DFT results

compound & space group & case & theory & result \\
\hline
Pb2ZrTiO6 & Pmm2 & -0.5% biaxial strain in the (001) plane & DFT (r2SCAN) & maximum first-shell bond length around oxygen 2.112 Å \\
Ba$_{3}$HfO$_{9}$Zr$_{2}$ & #65 & - & DFT-PBE & maximum first-shell bond length around oxygen 2.122 Å \\
O$_{4}$TiW & #65 & +2.4% uniaxial strain along [001] & DFT-PBE & maximum first-shell bond length around oxygen 2.042 Å; average strain perpendicular to the loading direction -0.738 % \\
Ba$_{2}$O$_{9}$SrTi$_{3}$ & #38 & -0.5% biaxial strain in the (001) plane & DFT-PBEsol & maximum first-shell bond length around oxygen 2.111 Å; ε$_{⊥}$ (normal to the (001) plane) 0.312 % \\
LuO$_{8}$ScTa$_{2}$ & #3 & -1% uniaxial strain along [001] & DFT-PBEsol & maximum first-shell bond length around oxygen 2.250 Å; average strain perpendicular to the loading direction 0.312 % \\
GeSi2O6 & C222 & -1% biaxial strain in the (001) plane & DFT-PBE & maximum first-shell bond length around oxygen 1.742 Å; ε$_{⊥}$ (normal to the (001) plane) 1.225 % \\
AlGa$_{3}$O$_{6}$ & #8 & -3% biaxial strain in the (001) plane & DFT-PBEsol & maximum first-shell bond length around oxygen 2.016 Å; ε$_{⊥}$ (normal to the (001) plane) 2.220 % \\
sodium hydrogen selenate & #14 & +2.4% uniaxial strain along [001] & DFT (r2SCAN) & maximum first-shell bond length around oxygen 1.651 Å; average strain perpendicular to the loading direction -0.677 % \\
TiO2-II & Pbcn & +2% uniaxial strain along [010] & DFT-PBEsol & maximum first-shell bond length around oxygen 2.107 Å; average strain perpendicular to the loading direction -0.606 % \\
CdO$_{4}$SnZn & #74 & -1.6% biaxial strain in the (010) plane & DFT-PBEsol & maximum first-shell bond length around oxygen 2.292 Å; ε$_{⊥}$ (normal to the (010) plane) 1.379 % \\
IrO$_{5}$W & #38 & -1.6% biaxial strain in the (001) plane & DFT (r2SCAN) & maximum first-shell bond length around oxygen 2.091 Å; ε$_{⊥}$ (normal to the (001) plane) 0.680 % \\
AuAlSb4O12 & P2/m & -0.8% biaxial strain in the (010) plane & DFT-PBE & maximum first-shell bond length around oxygen 2.224 Å; ε$_{⊥}$ (normal to the (010) plane) 0.748 % \\
silicon dioxide & #70 & +1% uniaxial strain along [100] & DFT-PBEsol & maximum first-shell bond length around oxygen 1.628 Å; average strain perpendicular to the loading direction -0.314 % \\
NbTi5O12 & C2/m & -1.6% biaxial strain in the (001) plane & DFT-PBEsol & maximum first-shell bond length around oxygen 2.001 Å; ε$_{⊥}$ (normal to the (001) plane) 1.152 % \\
Cd$_{2}$MnO$_{4}$ & #69 & at 7.5 GPa & DFT-PBEsol & maximum first-shell bond length around oxygen 2.147 Å; ΔV/V$_{0}$ -3.794 % \\
NbO$_{8}$Ru$_{3}$ & #65 & - & DFT-PBE & maximum first-shell bond length around oxygen 2.065 Å \\
O$_{5}$TiW & #31 & +1.2% biaxial strain in the (001) plane & DFT (r2SCAN) & maximum first-shell bond length around oxygen 2.011 Å; ε$_{⊥}$ (normal to the (001) plane) -0.963 % \\
AlGaInO$_{6}$Sc & #8 & -1.2% biaxial strain in the (001) plane & DFT-PBEsol & maximum first-shell bond length around oxygen 2.057 Å; ε$_{⊥}$ (normal to the (001) plane) 0.833 % \\
sodium ferrate(V) & #31 & +0.8% biaxial strain in the (001) plane & DFT (LDA) & maximum first-shell bond length around oxygen 1.736 Å; ε$_{⊥}$ (normal to the (001) plane) -0.655 % \\
copper gallium oxide & #36 & - & rev-vdW-DF2 & maximum first-shell bond length around oxygen 2.113 Å \\
orthorhombic perovskite BTO & - & at 9 GPa & DFT-PBE & maximum first-shell bond length around oxygen 1.982 Å; ΔV/V$_{0}$ -7.252 % \\
O$_{8}$Si$_{3}$Sn & #12 & +2% biaxial strain in the (010) plane & DFT-PBEsol & maximum first-shell bond length around oxygen 2.003 Å; ε$_{⊥}$ (normal to the (010) plane) -1.085 % \\
orthorhombic barium plumbate & - & - & DFT (r2SCAN) & maximum first-shell bond length around oxygen 2.177 Å \\
O$_{5}$SnW & #38 & -1% biaxial strain in the (010) plane & DFT-PBEsol & maximum first-shell bond length around oxygen 2.055 Å; ε$_{⊥}$ (normal to the (010) plane) 0.605 % \\